Computed values

[r2SCAN] K2Cu3(SeO3)4 in P-1: formation energy = -1.05 eV/atom